When the first intermediate in the aqueous cleavage of the Ta-N bond of TaO(OH)2-NHTaO(OH)2 (a cluster model of the oxidised surface of a nitride of Ta) by H3PO4 (3 further explicit waters, etchant at 1 mol/L, a path on which the metal first binds the new group; at this point: with the bond whole and a new group other than water on the metal) is calculated with B3LYP-D4/C-PCM, the Ta-N bond distance (bond to the leaving group) is 2.218 angstrom.
When an In atom (bonded to 5 O at 2.10 to 2.19 Å) in amorphous In-Zn-O with In:Zn = 1:5 (quenched structure 4, no defects) is calculated with r2SCAN with semicore states (remark: such values missed their lab check, which had only other elements; a learned potential made the glass), the ¹¹⁵In quadrupolar coupling constant C_Q is 142 MHz.
When (Mg, Mo)-codoped GaN in the rocksalt structure (25% and 8.33% of cation sites, respectively) (stress-free, Ga32Mg12Mo4N48 SQS supercell, one configuration) is calculated with r²SCAN (remark: the same calculation in HSE06 missed its lab check), the calculated E_gap (counting any defect levels) is 1.38 eV.
We ran binary-encounter-Bethe (BEB) theory on G0W0 levels//ωB97X-D3(BJ) on gaseous IrHF3 (name: trifluorohydridoiridium) (remark: not checked against measurements) and found that its total electron ionization cross section at 100 eV is 9.47 Å², its total electron ionization cross section at 200 eV is 8.44 Å², its total electron ionization cross section at 500 eV is 5.47 Å² and its total electron ionization cross section at 1000 eV is 3.45 Å².
We ran r²SCAN on tungsten monocarbide (P-6m2) (isostructural with WC, tensile axis [2-1-10], superposed isotropic tensile stress held at 2 GPa, remaining stresses relaxed, stress and strain with respect to the hydrostatically expanded crystal) and found that its true stress at 1% tensile strain is 6.12 GPa, its true stress at 2.5% tensile strain is 14.6 GPa, its true stress at 5% tensile strain is 26.8 GPa, its true stress at 7.5% tensile strain is 37.4 GPa, its true stress at 10% tensile strain is 46.3 GPa and its true stress at 12.5% tensile strain is 53.2 GPa.
When TaCl5-adsorbed hydroxylated bixbyite In2O3 (111) surface, 3.4 bridging OH groups/nm² (undissociated, 0.56 molecules/nm²) is calculated with r2SCAN+rVV10 (remark: not checked against measurements; a bond of the surface opens), the ΔE_ads (negative means binding) is -3.24 eV.
When Ge on Al's site next to N on O's site in alpha-Al2O3 (R-3c) (in its lowest form at each charge) is calculated with DD-r2SCAN (remark: not checked against measurements), the P_min (q = 0), lowest principal value of the elastic dipole tensor Pij (P > 0 for expansion) is 4.4 eV, the median of the three elastic dipole tensor eigenvalues for the defect with charge 0 (positive when the crystal tends to expand) is 5.2 eV and the P1 in the 0 charge state (elastic dipole principal values ordered P1 ≥ P2 ≥ P3, positive for dilatation of the crystal) is 6.8 eV.
We ran collision-limit rate theory on ωB97M-V//ωB97X-D3(BJ) on the gas-phase protolysis ScCp2Cl + HBr → ScCp2Br + HCl (remark: this method missed its lab check on rates; no saddle was found, and the real rate may be far lower) and found that its upper limit to log10 of the reaction efficiency k/k_coll at 100 °C (high-pressure limit) is -0.2, its upper limit to log10 of the reaction efficiency k/k_coll at 200 °C (high-pressure limit) is -0.2, its upper limit to log10 of the reaction efficiency k/k_coll at 300 °C (high-pressure limit) is -0.3 and its upper limit to log10 of the reaction efficiency k/k_coll at 400 °C (high-pressure limit) is -0.3.
We ran HSE06 (partly with r2SCAN force constants) + T-matrix on substitutional H on the As site in zinc-blende gallium monoarsenide (charge-neutral defect, H relaxed from the lattice site to an interstitial-like position next to a vacancy) (remark: not checked against measurements; from a small supercell, whose images affect the defect strongly; rough, as an atom is too loosely held to be harmonic) and found that its lowest resonance frequency of phonon scattering from scattering phase shifts, sharp and broad resonances alike is 1.5 THz.
When the first transition state in the aqueous cleavage of the Ge-O bond of Ge(OH)3-OSiH3 (a cluster model of SiGe's oxide) by HF2⁻ (4 further explicit waters, etchant at 1 mol/L, associative path; at this point: Ge-F forms) is calculated with ωB97M-V/SMD//B3LYP-D4, the Wiberg bond index of the Ge–O bond to the leaving group is 0.69, the central Ge atomic charge (IAO) is 1.75 e, the net atomic charge of the leaving O from IAO population analysis is -0.99 e and the Wiberg bond order (WBO) of the forming germanium–fluorine bond is 0.15.
When a surface Hf atom (bonded to 5 O, and to C of the adsorbate; 1.8 Å below the adsorbate-free surface's top heavy atom) beside intact adsorbed CF2 on hydroxylated monoclinic HfO2 (-111) facet with 2.3 terminal OH and 2.3 μ-OH groups per nm² (adsorbed at an areal density of 0.76/nm²) is calculated with r2SCAN on r2SCAN+rVV10 geometries (remark: at best metastable, as a reacted form is lower; a bond of the surface opens), the ground-state partial charge on Hf from Bader analysis is 2.57 e and the Bader charge of Hf with the core hole (hole charge included) is 2.66 e.
We ran HSE06 on r2SCAN+rVV10 geometries on an SnS-type monolayer of Si2SeTe (Si and Se above, Si and Te below) (relaxed from a polar start) (remark: not checked against measurements; another form is lower than the polar one) and found that its electric potential of the vacuum above relative to the vacuum below is -0.134 V.
When top-layer ZrSSe (S-Zr-Se from the bottom) over bottom-layer GaSe, AbbA BcA stacking (site letters run upward, cations lowercase and anions uppercase, layers constrained to equal in-plane lattice constants) is calculated with HSE06-D3(BJ) on r2SCAN+rVV10 geometries (remark: not checked against measurements), the electrostatic potential step Δφ across the slab (vacuum above minus below) is -69.7 mV.
When an extra Ta atom in hydrogenated amorphous silicon carbonitride (SiCN:H) with 39% H (charge 0, mean over cells' lowest sites) is calculated with r²SCAN (remark: the glass is a bond-switching model), the Bader charge of Ta is 2.00 e and the total magnetisation is 1 μ_B.
When an O atom (bonded to 2 In and 1 Zn; 2.78 Å from the defect) at an O vacancy (charge 0; the missing O was bonded to 2 In and 1 Zn; nearest metals Zn at 1.6 Å, In at 1.7 Å, In at 1.8 Å, In at 3.3 Å and Zn at 3.6 Å) in amorphous In-Zn-O with In:Zn = 1:2 is calculated with LAK on r2SCAN geometries (remark: such values missed their lab check; a learned potential made the glass), the ¹⁷O C_Q is 5.28 MHz.
When an O atom (bonded to 3 Ga; 3.68 Å from the defect) at interstitial H (charge -1; as a hydroxyl; nearest metals Ga at 2.4 Å, Zn at 2.4 Å, Zn at 2.5 Å, Ga at 3.0 Å and Ga at 3.4 Å) in amorphous Ga-Zn oxide (Ga:Zn = 2:1) is calculated with r²SCAN (remark: such values missed their lab check; a learned potential made the glass; metals trap two of the electrons; includes a lasting rearrangement of the glass), the ¹⁷O C_Q is -4.37 MHz and the quadrupolar asymmetry parameter ηQ is 0.79.
We ran r²SCAN on the B-Ga pair (B_{Mg}–Ga_{Mg}) in magnesium monoxide (Fm-3m) (charge +2, Cs symmetry, local vibrational mode: the highest of 4) and found that its fraction of the mode's kinetic energy localized on the defect's B atom is 0.74, its fraction of the mode's kinetic energy on an O atom 1.41 Å from the defect's B (larger fraction of 2 such atoms) is 0.11, its fractional contribution to the mode's kinetic energy from the smaller contributor of 2 oxygen atoms 1.41 Å from the defect's boron is 0.11 and its vibration angle of the defect's B atom from a ⟨110⟩ direction is 0 °.
When the reaction O-H* + SiH3(NiPr2) → O-SiH3* + HNiPr2 (first ligand exchange) on hydroxylated m-ZrO2(001) with 7.5 bridging OH per nm² (simulation box cross-sectional area: 1.07 nm2) is calculated with r2SCAN+rVV10 (remark: other bonds change too; the saddle may be that of another motion), the zero-point correction to the activation barrier (from an intermediate) is -0.05 eV and the vibrational zero-point contribution to the saddle-point energy relative to the reactants at infinite separation is 0.04 eV.
When oxygen vacancy near the HfSiO4/Si(001) interface (0.4 Å deep in a-HfSiO4 from interface 1 (top (001) surface of Si)) is calculated with r²SCAN (remark: one site in one model; one charge is only metastable; a lower structure may be missing; the same calculation in HSE06 missed its lab check), the energy of the +2/0 charge transition level above the valence-band maximum of silicon is -0.31 eV.
We ran r²SCAN on a Zn atom (neighbours O at 1.95, 1.97 and 1.98 Å; H at 1.66 Å; nearest metal Zn at 2.92 Å; 1.66 Å from the defect) at an O vacancy holding two H (charge +2; as one H on metal and a hydroxyl; the missing O was bonded to 1 In and 2 Zn; nearest metals Zn at 1.9 Å, Zn at 2.0 Å, In at 2.2 Å, Zn at 2.7 Å and Zn at 3.1 Å) in a-InGaZnO (In:Ga:Zn = 5:1:6) (remark: not checked against measurements; a learned potential made the glass; without the cell's charged background, about 0.2 eV higher per unit of positive charge; with the core hole its sign may differ) and found that its Zn 1s binding energy shift in the initial-state approximation, relative to the Zn mean in the pristine film is 0.37 eV and its initial-state chemical shift of the Zn 1s XPS binding energy from the same atom's defect-free value is 0.60 eV.
We ran r2SCAN on r2SCAN+rVV10 geometries on the reaction Si-Si + HCl → Si-Cl + H-Si of one molecule with one Si-Si bond in hydrogenated amorphous silicon, with 10% H (modelled as H12Si108) (mean over 2 typical bonds) (remark: barely checked against measurements; a learned potential made the glass; probably about 0.2 eV too low, to judge by coupled cluster on molecules; many such bonds gave no path; the molecule may have easier ways to react; at some sites the attacked bond doesn't fully break) and found that its ETS − E(lowest state of the molecule beside the bond) is 0.20 eV.
When an In atom (bonded to 6 O; to 5 O without the defect; 3.68 Å from the defect) at an O vacancy (charge +2; the missing O was bonded to 3 Ga; nearest metals Ga at 1.6 Å, Ga at 2.1 Å, Ga at 2.7 Å, Ga at 2.7 Å and In at 3.2 Å) in non-crystalline InGaZnO4 formed by cooling at 3 kelvin per picosecond is calculated with HSE06 on r2SCAN geometries (remark: such values missed their lab check, which had only other elements; a learned potential made the glass; includes a lasting rearrangement of the glass), the ¹¹⁵In quadrupolar coupling constant C_Q is -204 MHz.
When a single Hf adatom at a close-packed step of Cu(100) is calculated with PBEsol (remark: the adatom is metastable, as it's lower once it enters or rearranges the surface), the ΔE(terrace → step foot) is -0.852 eV.
When an N atom (bonded to 2 C and Si, and to Zn of the surface) of intact adsorbed SiMe3(NMe2) on bare zinc-blende ZnS(110) (adsorbed at an areal density of 0.82/nm²) is calculated with r2SCAN ΔSCF on r2SCAN+rVV10 geometries (remark: not checked against measurements), the N 1s core-level shift (CLS) from the N site with 2 C and one Si as nearest neighbors in an isolated DMATMS molecule is 0.84 eV, the initial-state contribution to ΔEB(N 1s), referenced to the N site with one Si and 2 C neighbors in (CH3)3SiN(CH3)2(g) is 2.45 eV and the N 1s final-state shift relative to N bonded to 2 C and Si in gas-phase DMATMS is -1.61 eV.